| Crystal | Case | Functional | Remark | Desorption energy of the volatile etch product [eV] |
|---|---|---|---|---|
| six-coordinate site of α-AlF3(01-12) | reaction Al(HCOO)2* + F* → Al vacancy + AlF(HCOO)2(g) at a top Al atom (originally bonded to 6 F), lateral cell area of 1.92 nm² | r2SCAN+rVV10 | not checked against measurements; a state may be metastable | 6.86 |